Task: estimate the DFT-PBEsol result for Mn4Al3Si in #123 (under biaxial strain of +0.75% in the (001) plane) (remark: without LO-TO splitting).
Answer: ω_max(Γ) 362 cm-1

Q: What does DFT (r2SCAN) give for NbCuAg in P63/mmc (remark: without LO-TO splitting)?
A: The ω_max(Γ) is 238 cm-1.

Task: estimate the DFT (r2SCAN) result for Co7Al in #225 (+0.75% uniaxial deformation along [001]) (remark: without LO-TO splitting).
Answer: ω_max(Γ) 379 cm-1

Q: What does DFT-PBEsol give for K2HfH6 in #189 (+1.5% biaxial strain parallel to (0001), zero out-of-plane strain) (remark: without LO-TO splitting)?
A: The ω_max(Γ) is 1382 cm-1.

Task: estimate the PET-OMAD-S (machine-learned potential) result for SrMgGa2Al in I-4m2 (remark: without LO-TO splitting).
Answer: ω_max(Γ) 256 cm-1

Q: What does PET-OMat-S (machine-learned potential) give for MoHgInF6 in #149 (remark: without LO-TO splitting)?
A: The ω_max(Γ) is 580 cm-1.

Task: estimate the DFT (r2SCAN) result for NbPd2Cu in #123 (remark: without LO-TO splitting).
Answer: ω_max(Γ) 202 cm-1

Q: What does EAM (force field) give for AgAl5 in Pmmm (remark: without LO-TO splitting)?
A: The ω_max(Γ) is 281 cm-1.